Calculations on tetragonal YAsS (space group No. 139) with r²SCAN yield an elastic constant C11 of 187 GPa, an elastic constant C12 of 65.8 GPa, an elastic constant C13 of 39.7 GPa, an elastic constant C33 of 171 GPa, an elastic constant C44 of 45.1 GPa and an elastic constant C66 of 90.0 GPa.
Calculations on rhombohedral Sc₆SeO₁₂ (space group No. 148) with r²SCAN yield an elastic constant C11 of 291 GPa, an elastic constant C12 of 146 GPa, an elastic constant C13 of 122 GPa, an elastic constant C33 of 295 GPa, an elastic constant C44 of 108 GPa and an elastic constant C14 of -13.3 GPa.